* sodium niobate (space group R3m), +1.5% biaxial strain in (0001), no Poisson relaxation: SevenNet-0 (machine-learned potential) strain energy Es 5.347 meV per atom, average in-plane stress (σxx + σyy)/2 (tensile > 0) 4.209 GPa